First-principles data

We ran r²SCANh on Ge23N32Te (space group R-3m) and found that its magnetic moment is 0.00 μB/atom.